Simulation summary

Crystal & Space group & Theory & Remark & Mixing energy relative to SrMg$_2$N$_2$ and BaMg$_2$N$_2$ in the P-3m1 structure [meV atom⁻¹] \\
\hline
BaSr$_2$Mg$_6$N$_6$ & #162 & vdW-DF-cx & doubtful: it includes the strain energy of another functional's geometry & 11.02 \\